First-principles data

BLYP+D3 run on calcium zinc oxide (CaZnO₂) (R-3m), (11-20)-oriented surface, thickness t = 8.0 Å finished: electron affinity (EA) = 1.80 eV
PBE+D3 run on BaSnS2 (P21/c), (010) surface, 12.0 Å film finished: computed band gap = 1.80 eV [lab value: bulk BaSnS2 (monoclinic, P21/c): band gap = 2.4 eV]
PET-OMAD-S (machine-learned potential) run on hexagonal molybdenum disilicide, (0001)-oriented surface, thickness t = 13.1 Å finished: surface energy γ = 1.88 J m⁻²
PBEsol run on cubic cesium lead bromide finished: unit-cell edge length a = 5.868 Å, density ρ = 4.766 g cm⁻³, ⟨dNN⟩ = 3.177 Å, mean nearest-neighbour (NN) distance of bromine for a coordination number of 2 = 2.934 Å [lab value: a = 5.874 Å (perovskite, high-temperature form); CsPbBr3 (orthorhombic, Pnma): density = 4.86 g/cm³]
WC run on calcium lead telluride (CaPbTe₂) (P4/mmm), neutral tellurium-site vacancy (next to 4 Ca and 2 Pb), 32-atom host supercell, chemical potentials taken from the elemental phases (remark: doubtful: it includes the strain energy of another functional's geometry) finished: formation energy E_f = 3.48 eV
PBE0@PBE run on BaCaF4 (R-3m), (11-20) surface, 4.1 Å film finished: computed band gap = 8.45 eV
HSE06 run on Al₂NP (R3m) finished: computed largest spacing between adjacent energy levels near the Fermi level = 0.200 eV, computed energy of the lowest unoccupied state relative to the highest occupied state = 0.200 eV
PBEsol+D3(BJ) run on cadmium telluride (CdTe), slab model of the (110) surface, about 12 Å thick, with sulfur in place of the outermost tellurium finished: ionisation energy = 5.52 eV